Q: What does a fit to the RPA's screening (on r2SCAN's bands) give for LuAuO2 (R-3m)?
A: The inverse screening length is 1.39 Å⁻¹.

Q: What does a fit to the RPA's screening (on r2SCAN's bands) give for Zn4BeS5 (I-4m2)?
A: The inverse screening length is 1.29 Å⁻¹.

Q: What does a fit to the RPA's screening (on r2SCAN's bands) give for Ca3Ga4O9 (Cmm2)?
A: The inverse screening length is 1.38 Å⁻¹.

Q: What does a fit to the RPA's screening (on r2SCAN's bands) give for Cu2BeSiTe4 (I-42m)?
A: The inverse screening length is 1.21 Å⁻¹.

Task: estimate the a fit to the RPA's screening (on r2SCAN's bands) result for Mg2Zn3SeS4 (Cmc21).
Answer: inverse screening length 1.23 Å⁻¹

Task: estimate the a fit to the RPA's screening (on r2SCAN's bands) result for ScInS3 (Cmc21).
Answer: inverse screening length 1.25 Å⁻¹

Task: estimate the a fit to the RPA's screening (on r2SCAN's bands) result for BaLa2O4 (Pnma).
Answer: inverse screening length 1.36 Å⁻¹

Task: estimate the a fit to the RPA's screening (on r2SCAN's bands) result for ordered Mg0.5Zn0.5S (P-4m2).
Answer: inverse screening length 1.24 Å⁻¹

Task: estimate the a fit to the RPA's screening (on r2SCAN's bands) result for PbC4O4 (lead(II) squarate) (I4/mcm).
Answer: inverse screening length 1.29 Å⁻¹

Task: estimate the a fit to the RPA's screening (on r2SCAN's bands) result for Nd2O2(CN2) (P-3m1).
Answer: inverse screening length 1.32 Å⁻¹

Task: estimate the a fit to the RPA's screening (on r2SCAN's bands) result for sulvanite Cu3NbTe4.
Answer: inverse screening length 1.22 Å⁻¹

Q: What does a fit to the RPA's screening (on r2SCAN's bands) give for BaBiZnF7 (P21/c)?
A: The inverse screening length is 1.38 Å⁻¹.

Q: What does a fit to the RPA's screening (on r2SCAN's bands) give for perovskite cadmium hafnate?
A: The inverse screening length is 1.45 Å⁻¹.

Task: estimate the a fit to the RPA's screening (on r2SCAN's bands) result for Li2Si2O5 (LS2) (Ccc2).
Answer: inverse screening length 1.38 Å⁻¹

Q: What does a fit to the RPA's screening (on r2SCAN's bands) give for Zn4B6O13 (I-43m)?
A: The inverse screening length is 1.49 Å⁻¹.

Q: What does a fit to the RPA's screening (on r2SCAN's bands) give for La3ScS6 (R-3)?
A: The inverse screening length is 1.24 Å⁻¹.

Task: estimate the a fit to the RPA's screening (on r2SCAN's bands) result for CdBeS2 (I-42d).
Answer: inverse screening length 1.29 Å⁻¹

Task: estimate the a fit to the RPA's screening (on r2SCAN's bands) result for rock-salt RbI (Fm-3m).
Answer: inverse screening length 1.13 Å⁻¹

Q: What does a fit to the RPA's screening (on r2SCAN's bands) give for LiNbF6 (lithium hexafluoroniobate) (R-3)?
A: The inverse screening length is 1.40 Å⁻¹.

Q: What does a fit to the RPA's screening (on r2SCAN's bands) give for Mg2CdZn2Te5 (I-4m2)?
A: The inverse screening length is 1.13 Å⁻¹.

Task: estimate the a fit to the RPA's screening (on r2SCAN's bands) result for ZrSn2O6 (P-31m).
Answer: inverse screening length 1.44 Å⁻¹

Q: What does a fit to the RPA's screening (on r2SCAN's bands) give for ordered Sc0.25Al0.75N (Cm)?
A: The inverse screening length is 1.38 Å⁻¹.

Task: estimate the a fit to the RPA's screening (on r2SCAN's bands) result for Cs2S5 (dicesium pentasulfide) (P212121).
Answer: inverse screening length 1.20 Å⁻¹

Q: What does a fit to the RPA's screening (on r2SCAN's bands) give for HfGeO4 (hafnium germanate) (I41/a)?
A: The inverse screening length is 1.52 Å⁻¹.